## YScIn2N4 in Pm, -1.5% biaxial strain in the (001) plane
DFT-r2SCAN results
calculated band gap E_g: 1.59 eV

## rutile zinc difluoride
PBEsol+D3(BJ) results
electron band mass: 0.42 m₀

## ordered Ga₀.₇₅Al₀.₂₅P in Cm, +1.5% (001) biaxial strain
DFT-PBE results
a: 14.67 Å
b-axis length: 3.945 Å
length of lattice vector c: 6.705 Å
crystallographic density D_x: 3.505 g/cm^3
average nearest-neighbour interatomic distance: 2.391 Å
distance from phosphorus to the closest atom in its first coordination shell: 2.378 Å

## Li3FeNi4O8 in C2/m
PBE+U results
cell volume per atom: 9.0 Å³ per atom

## PbCuTiO4 in I4mm
SCAN results
remark: doubtful: it includes the strain energy of another functional's geometry
ΔH_f: -1.75 eV/atom

## BiSbS3 in R3m
rev-vdW-DF2 results
cell volume per atom: 25.2 Å³ per atom

## W2TiVS8 in Pmm2
vdW-DF-cx results
cell volume per atom: 17.7 Å³ per atom

## LaScO₃ (lanthanum scandate) in P3m1
DFT-PBE results
ΔH_f: -3.32 eV/atom

## GeSe₂ (germanium diselenide) in P3̄m1
DFT-PBE results
DOS within ~0.2 eV of E_F: 0.283 states/eV per atom
mean carrier speed at the Fermi energy: 3.316 10⁵ m/s

## Rb4HCl3 in P4/mmm, -1.5% biaxial strain in the (100) plane
DFT-PBE results
cell volume per atom: 35.0 Å³ per atom

## ordered In₀.₂₅Al₀.₇₅P₀.₂₅As₀.₇₅ in Pm, under uniaxial strain of -0.8% in the [001] direction
DFT-PBEsol results
directionally averaged hole effective mass (harmonic mean): 0.233 m₀
strain-induced change in total energy: 0.504 meV/atom
uniaxial stress (tension positive): -0.800 GPa

## Y3ScO6 in R3
DFT-PBEsol results
ΔH_f: -3.58 eV/atom

## ordered TiGe₀.₅Si₁.₅ in C2, biaxially strained by -4.5% in the (001) plane, cell otherwise fixed
DFT-PBE results
DOS within ~0.2 eV of E_F: 0.363 states/eV per atom

## Na₅Mn₄FeO₁₀ in R3̄m
PBE+U results
magnetic moment: 1.05 μB per atom

## HgInAlTe₄ in I4̄, under uniaxial strain of -1.2% in the [110] direction
DFT-PBEsol results
length of lattice vector c: 12.30 Å
crystallographic density D_x: 6.229 g/cm^3
average nearest-neighbour interatomic distance: 2.684 Å
distance from tellurium to the closest atom in its first coordination shell: 2.631 Å
longest Te bond length in the first coordination shell: 2.825 Å
mean lateral strain ε_lat: 0.287 %

## Cu₂AuAg in Pmm2, -0.5% (001) biaxial strain
DFT-PBEsol results
DOS within ~0.2 eV of E_F: 0.279 states/eV per atom
strain-induced change in total energy: 0.543 meV/atom
direction-averaged in-plane stress σ_ip (positive for tension): -1.079 GPa